Calculated properties

## Zr$_{2}$Si$_{2}$AsTe in P4/nmm, tetragonal
r2SCAN results
total magnetic moment per atom: 0.00 μB/atom

## AgZn$_{2}$GaTe$_{4}$ in I$\bar{4}$2m, tetragonal, (102) surface
the study of adsorption in HSE06 (starting from r²SCAN+rVV10's structures) results
hybrid-DFT (HSE06) adsorption energy for *O: 1.82 eV
hybrid-DFT (HSE06) adsorption energy for *S: 0.63 eV
HSE06 adsorption energy difference ΔE_O* − ΔE_S*: 1.19 eV

## SrLaSbS$_{4}$ in Pnma, orthorhombic
HSE06 results
calculated bandgap: 2.04 eV

## Sr$_{8}$Ni$_{11}$Rh in P$\bar{3}$m1, trigonal
r²SCAN+rVV10 results
cell volume per atom: 25.0 Å³/atom